| formula | symmetry | system | theory | remark | electron affinity (EA) [eV] |
|---|---|---|---|---|---|
| SrSnS₂ (010) surface | Cm | t_film = 5.9 Å | HSE06 hybrid DFT | - | 1.8 |
| RhClI₂ | - | sheet | HSE06 hybrid DFT | - | 4.2 |
| Ca₂CdSb₂ (100) surface | Pnma | t_film = 10.7 Å | DFT (PBEsol) | - | 2.5 |
| CoCl3 | R-3 | sheet, 1 layer | r2SCAN+rVV10 | - | 5.4 |
| MgCN₂ (11-20) surface | R-3m | t_film = 4.9 Å | HSE06 hybrid DFT | - | 1.6 |
| Li2CN2 | I4/mmm | (100) surface, 7.3 Å film | DFT (PBEsol) | - | 1.3 |
| ordered LaNiAs₀.₅P₀.₅ (11-20) surface | P-6m2 | t_film = 4.1 Å | DFT (PBEsol) | - | 3.2 |
| ordered Zr₀.₂₅Ti₀.₇₅Se₂ | - | neutral vacant Se site (next to 2 Ti and 1 Zr) in a sheet, 36 atoms/cell | HSE06 hybrid DFT | doubtful | 5.0 |
| Sr₂MgBi₂ (100) surface | Cmc2₁ | t_film = 7.3 Å | r2SCAN meta-GGA | - | 3.5 |
| ZrBrCl | - | sheet | r2SCAN+rVV10+SOC | doubtful | 3.1 |
| HfSn2S4Se2 | C2/m | sheet, 2 layers | HSE06+D3(BJ) | - | 5.4 |
| SrIn₂I₄ (100) surface | C2/m | t_film = 6.1 Å | HSE12 | - | 2.9 |
| Pb3S2Se | P21/m | (010) surface, 8.4 Å film | DFT (PBEsol) | - | 3.5 |
| Sr₂BiI | - | (11-20) film, about 10 Å thick, orientation given in the ordered crystal's axes, with antimony in place of the outermost bismuth | HSE03 | - | 2.5 |
| ScBiSb₂Se₆ | - | neutral vacant Se site (site 6 of 6) in a sheet, 20 atoms/cell | r2SCAN meta-GGA | doubtful | 4.4 |
| LaAuS₂ (001) surface | Pmma | t_film = 11.5 Å | HISS | - | 3.4 |